formula, theory, remark, adsorption energy relative to the free atom (negative = bound) [eV]
one Sb atom adsorbed on Si(111) with each topmost Si atom capped by a single F, r²SCAN+rVV10, "not checked against measurements; the adatom is metastable, as it's lower once it enters or rearranges the surface; an idealized termination", -0.118
a single F adatom on Pt(111), RPBE, not checked against measurements; the program warned about an electronic state, -2.707